Calculated properties

DFT-PBEsol run on caesium peroxide (space group Immm), (100) biaxial strain, ε = -1% finished: lowest Γ-point phonon frequency excluding acoustic modes (imaginary reported as negative) = 70.55 cm-1, orientationally averaged electronic relative permittivity εr,∞ = 3.312, isotropically averaged refractive index n(λ → ∞) = 1.820